Computed values

* the gas-phase dissociation CHClI2⁺ (rearranged) → CHI2⁺ + Cl: ωB97M-V//ωB97X-D3(BJ) (remark: not checked against measurements) dissociation energy at 0 K 1.78 eV
* He + Al system (two neutral atoms in free space), lowest electronic state found, relative to the separate atoms: scalar-relativistic r2SCAN (remark: not checked against measurements) interaction energy (2 Å apart) 0.476 eV, interaction energy (2.2 Å apart) 0.291 eV, interaction energy (2.4 Å apart) 0.173 eV, interaction energy (2.6 Å apart) 0.100 eV, interaction energy (2.8 Å apart) 0.057 eV
* amorphous InGaZnO_x (In/Ga/Zn molar ratio 5/1/3), Ga atom (bonded to 4 O; 3.13 Å from the defect) at an O vacancy holding one H (charge +1; as H on metal; the missing O was bonded to 2 In and 2 Zn; nearest metals Zn at 1.7 Å, In at 2.5 Å, In at 2.7 Å, Zn at 2.8 Å and Ga at 3.1 Å): HSE06 on r2SCAN geometries (remark: such values missed their lab check; a learned potential made the glass; includes a lasting rearrangement of the glass) quadrupole coupling C_Q of ⁷¹Ga 12.2 MHz
* gaseous TiH3(SH), name: trihydrido(sulfanyl)titanium: ωB97M-V without VV10//ωB97X-D3(BJ) dipole moment 0.67 D